DFT results

## Cs7Nb(SO4)6 [R-3]
r²SCAN results
mean Bader charge (Cs): 0.92 e
mean Bader charge (Nb): 2.97 e
mean Bader charge (S): 4.06 e
mean Bader charge (O): -1.41 e

## tetragonal La₃Mg₂Zn [P4/mmm]
r²SCAN results
volume: 30 Å³/atom